| Compound | Symmetry | Case | Theory | N(E) within ~0.4 eV of E$_{F}$ [states/eV per atom] |
|---|---|---|---|---|
| HfPtAl | P$\bar{6}$2c, No. 190 | - | rVV10 | 0.419 |
| Ta$_{4}$WMo$_{5}$ | P4/mmm, No. 123 | neutral point defect V$_{\mathrm{Ta}}$ (site 2 of 2), 40-atom cell | DFT-PBEsol | 0.671 |